Computed values

Sr7PtSn8O24 (P4mm) was studied in a learned potential, at 300 K with vibrations, on a structure that the potential relaxed and DFT didn't, where its vibrationally corrected equilibrium volume at 300 K (machine learning interatomic potential) equals 13.26 Å³ per atom.